Calculated properties

Na₃O₁₁P₃Th (space group P1̄, No. 2)
functional: r2SCAN
E_f: -2.77 eV atom⁻¹

Sr3MnHf2O9 (space group P-3m1)
functional: r²SCAN+U
average Bader volume per Sr atom: 16.3 Å³
average Bader volume per Mn atom: 6.5 Å³
average Bader volume per Hf atom: 9.5 Å³
average Bader volume per O atom: 13.1 Å³

Ag₄AlSn₃Sr₂ (space group P4̄m2, No. 115)
functional: r2SCAN
theoretical band gap including spin-orbit coupling: 0.00 eV

N₈NbTi₇ (space group Fm3̄m, No. 225)
functional: r2SCAN
average interband ε₂ between 800 and 2500 nm: 14

F₄FeSr (space group C2/c, No. 15)
functional: HSE06
theoretical energy band gap: 3.84 eV

FeMgO₆Si₂ (space group C2/c, No. 15)
functional: r²SCAN+U
E_hull: 32 meV per atom
volumetric mass density: 3.47 g cm⁻³

AsCa₃Pt₈ (space group R3m, No. 160)
functional: r2SCAN
average QTAIM charge of Ca: 1.44 e
average QTAIM charge of Pt: -0.55 e
average QTAIM charge of As: 0.10 e

Co₂Hf₂Sn (space group Cmmm, No. 65)
functional: r2SCAN
worst-axis ρ0λ: 42.4 ×10⁻¹⁶ Ω m²